Task: estimate the rVV10 result for a Hf_Zr center in ordered Zr0.5Ti0.5Se2 (No. 10) (1 out of 4).
Answer: ΔE_sub 0.10 eV